First-principles data

bilayer of α-In2Se3-type Ga2Te3 (fourfold side down) on α-In2Se3-type Ga2Te3 (fourfold side up) in AcBbA AbBcA stacking, sites lettered from the bottom, anions in capitals; rev-vdW-DF2 (remark: not checked against measurements; rough, as the gap is nearly or fully closed; a layer's own planes slip at some shifts, so it may keep its form only by symmetry; sensitive to the choice of valence shells); energy relative to AcBbA BcCaB stacking 93.68 meV per unit cell; interlayer spacing between the facing atomic planes 4.217 Å